First-principles data

According to MACE-MPA-0 (machine-learned potential), ZrTi3GaAl3 [Pm] has a formation energy of -0.42 eV/atom.
At the HSE level, ZrHfSi2O8 [I-4, tetragonal] shows a calculated widest gap near the Fermi level of 6.189 eV and a calculated gap between filled and empty levels of 6.189 eV.